Crystal	Symmetry	Case	Method	Transition level above valence band (+2/0) [eV]	Transition level below conduction band (+2/0) [eV]	Transition level above valence band (0/-1) [eV]	Transition level below conduction band (0/-1) [eV]
wollastonite (CaO₃Si)	P1̄, No. 2	O vacancy, site 2i at 0.24 0.63 0.52	r²SCAN with HSE06 band edges	3.19	3.48	6.45	0.21